Simulation summary

- ordered Hf0.5Zr0.5As0.5P0.5(11-20) surface (space group P-6m2), 3.7 Å thick film: GGA-PBEsol surface energy 1.5 J/m2
- Ca5Pd4Ag(101) surface (space group P4/mmm), 3.4 Å thick film: HISS (remark: doubtful: it includes the strain energy of another functional's geometry) surface energy 0.9 J/m2
- D019 Fe3Ga(10-10) surface (space group P6_3/mmc), 4.4 Å thick film: HSE06 hybrid DFT (remark: doubtful: it includes the strain energy of another functional's geometry) surface energy 1.6 J/m2
- FePt2(001) surface (space group I4_1/amd), 5.7 Å thick film: r2SCAN meta-GGA surface energy 2.4 J/m2
- NiAgIn2(010) surface (space group Imm2), 10.8 Å thick film: r2SCAN meta-GGA (remark: doubtful: the cell's symmetry or starting geometry may have kept it from a lower structure) surface energy 1.0 J/m2
- Cd3O2Cl2(001) surface (space group P2_1/c), 6.0 Å thick film: r2SCAN meta-GGA surface energy 0.6 J/m2
- CaCu4P2(001) surface (space group P4_2/mnm), 7.5 Å thick film: r2SCAN meta-GGA surface energy 1.1 J/m2
- MgCu2Se2(11-20) surface (space group R-3m), 7.8 Å thick film: optB86b-vdW (remark: doubtful: it includes the strain energy of another functional's geometry) surface energy 0.6 J/m2
- IrRh8(001) surface (space group I4/mmm), 5.7 Å thick film: DFT-LDA (remark: doubtful: it includes the strain energy of another functional's geometry) surface energy 3.2 J/m2
- ordered AlP0.4As0.4Sb0.2(010) surface (space group Cm), 4.0 Å thick film: BEEF-vdW (remark: doubtful: it includes the strain energy of another functional's geometry) surface energy 0.6 J/m2
- Fe3S(100) surface (space group I-4), 8.9 Å thick film: GAM (remark: doubtful: it includes the strain energy of another functional's geometry) surface energy 0.9 J/m2
- Au9Sn(100) surface (space group C2/m), 9.3 Å thick film: HSE06 hybrid DFT (remark: doubtful: it includes the strain energy of another functional's geometry) surface energy 1.0 J/m2